{"formula": "YScS3", "sg": "Pnma", "xc": "r2SCAN", "average Bader volume of Y [Å³]": 14.4, "average Bader volume of Sc [Å³]": 10.1, "average Bader volume of S [Å³]": 26.1}
{"formula": "Y₈CoGa₂", "sg": "C2/m", "xc": "r2SCAN", "average Bader volume of Y [Å³]": 22.3, "average Bader volume of Co [Å³]": 38.0, "average Bader volume of Ga [Å³]": 37.9}
{"formula": "ZrNi3As2", "sg": "C2/m", "xc": "r2SCAN", "average Bader volume of Zr [Å³]": 14.2, "average Bader volume of Ni [Å³]": 11.7, "average Bader volume of As [Å³]": 17.0}
{"formula": "Sr₃Pd₆Ga₂", "sg": "Im3̄m", "xc": "r2SCAN", "average Bader volume of Sr [Å³]": 20.0, "average Bader volume of Pd [Å³]": 21.5, "average Bader volume of Ga [Å³]": 18.3}
{"formula": "Y2Pd7Al12", "sg": "P-6", "xc": "r2SCAN", "average Bader volume of Y [Å³]": 16.4, "average Bader volume of Pd [Å³]": 29.6, "average Bader volume of Al [Å³]": 9.1}
{"formula": "Tl₂Po₃", "sg": "C2/c", "xc": "r2SCAN+rVV10", "average Bader volume of Tl [Å³]": 31.6, "average Bader volume of Po [Å³]": 38.6}
{"formula": "Y2Ga3Al3", "sg": "Pmmm", "xc": "r2SCAN", "average Bader volume of Y [Å³]": 15.3, "average Bader volume of Ga [Å³]": 21.7, "average Bader volume of Al [Å³]": 18.9}
{"formula": "ScTi₃Pd₁₂", "sg": "P4/mmm", "xc": "r2SCAN", "average Bader volume of Sc [Å³]": 9.9, "average Bader volume of Ti [Å³]": 9.6, "average Bader volume of Pd [Å³]": 16.7}